NaSr3Be3B3O9F4 (R3m, #160), neutral vacancy on the B sublattice, 46-atom cell, from the pure elements
functional: DFT-PBEsol
remark: doubtful: the run may have ended in a false, metastable or unconverged electronic or spin state
energy of formation: 10.78 eV

Ti8AlC4 (I4/m), neutral Ti vacancy (site 2 of 2), 26-atom cell, from the pure elements
functional: PET-MAD-S 1.6 (machine-learned potential)
energy of formation: 4.75 eV

Ag7Cu3 (R-3m), neutral Cu vacancy (12-fold site), 40-atom cell, Cu-rich
functional: r2SCAN+D3(BJ)-ATM
energy of formation: 0.90 eV

Sc6Ir5Pt (Cmmm), neutral Sc-on-Ir antisite (site 1 of 3), 36-atom cell, from the pure elements
functional: PET-OMAD-S (machine-learned potential)
energy of formation: 2.16 eV